Simulation summary

r2SCAN+U predicts that Fe4Al3CrO12 (R3) (substrate: sapphire(0001)) has a strain at the best simple match to sapphire(0001) of 3.8 %, a strain at the best match to sapphire(0001) that keeps its symmetry of 3.8 %, a strain at the best simple match to sapphire(0001) that keeps its symmetry of 3.8 %, a smallest cell that fits sapphire(0001) within 2% of 235 Å² and a strain energy on sapphire(0001) of 41.6 meV per atom.